Computed values

r²SCAN gives trigonal Li<sub>2</sub>CaN (P3m1, #156) an E<sub>f</sub> of -0.5 eV atom⁻¹.
r²SCAN predicts that orthorhombic thallium(III) chloride (Fddd, #70) has a volume of 30 Å³/atom.
PBEsol predicts that tetragonal Li<sub>3</sub>PtGe<sub>3</sub> (P-4m2, #115) has a volume of 15 Å³/atom.
r2SCAN+rVV10 gives Ca2HgAsP (Cmc21) a ρ of 5.39 g cm⁻³, an energy above the convex hull of competing phases of 20 meV atom⁻¹ and an E<sub>coh</sub> of 3.37 eV atom⁻¹.
r2SCAN+rVV10 gives orthorhombic SrMn<sub>2</sub>OTe<sub>2</sub> (Pmmn, #59) a volume of 25 Å³/atom.
r²SCAN predicts that Ta3V2Ir5Ge5 (I-4m2) has a volume of 17 Å³/atom.
r²SCAN predicts that chalcopyrite ZnSnN2 (I-42d) has a shear modulus of 69 GPa and a modulus of elasticity of 179 GPa.
r²SCAN predicts that monoclinic NaCoGe<sub>2</sub>O<sub>6</sub> (C2/m, #12) has a net magnetic moment μ of 0.0 μB per atom.
r²SCAN predicts that a hexagonal silver chloride(0001) slab (P6<sub>3</sub>/mmc, #194) has an E<sub>surf</sub> of 0.2 J m⁻².
r2SCAN+rVV10 predicts that cubic aluminum antimonide (Pa-3, #205) has a bulk modulus B<sub>0</sub> of 56 GPa. When AlSb (F-43m) is measured, the bulk modulus is 58.1 GPa.
HSE06 predicts that hexagonal Mg<sub>2</sub>Sn<sub>3</sub>O<sub>8</sub> (P6<sub>3</sub>mc, #186) has a net magnetic moment μ of 0.0 μB per atom.
r²SCAN predicts that SmPd5Ag2 (I4/mmm) has a bulk resistivity at room temperature of 9 micro-ohm cm.